{"formula": "Ca4Pd2Ga3", "sg": "C2/m", "xc": "r2SCAN", "interband part of Im ε(ω) at a photon energy of 0.5 eV": 74, "interband part of Im ε(ω) at a photon energy of 0.75 eV": 48, "interband part of Im ε(ω) at a photon energy of 1 eV": 38, "interband part of Im ε(ω) at a photon energy of 1.25 eV": 27, "interband part of Im ε(ω) at a photon energy of 1.5 eV": 18, "interband part of Im ε(ω) at a photon energy of 2 eV": 13}
{"formula": "monoclinic Sr₆RhAu", "sg": "C2/m", "xc": "r²SCAN+rVV10", "interband part of Im ε(ω) at a photon energy of 0.5 eV": 49, "interband part of Im ε(ω) at a photon energy of 0.75 eV": 39, "interband part of Im ε(ω) at a photon energy of 1 eV": 29, "interband part of Im ε(ω) at a photon energy of 1.25 eV": 21, "interband part of Im ε(ω) at a photon energy of 1.5 eV": 14, "interband part of Im ε(ω) at a photon energy of 2 eV": 8.0}
{"formula": "Sc2WRu3", "sg": "P-3m1", "xc": "r2SCAN", "interband part of Im ε(ω) at a photon energy of 0.5 eV": 28, "interband part of Im ε(ω) at a photon energy of 0.75 eV": 37, "interband part of Im ε(ω) at a photon energy of 1 eV": 27, "interband part of Im ε(ω) at a photon energy of 1.25 eV": 27, "interband part of Im ε(ω) at a photon energy of 1.5 eV": 31, "interband part of Im ε(ω) at a photon energy of 2 eV": 32}
{"formula": "Zr5Ge2Sb", "sg": "I4/mcm", "xc": "r2SCAN", "interband part of Im ε(ω) at a photon energy of 0.5 eV": 71, "interband part of Im ε(ω) at a photon energy of 0.75 eV": 33, "interband part of Im ε(ω) at a photon energy of 1 eV": 24, "interband part of Im ε(ω) at a photon energy of 1.25 eV": 20, "interband part of Im ε(ω) at a photon energy of 1.5 eV": 18, "interband part of Im ε(ω) at a photon energy of 2 eV": 16}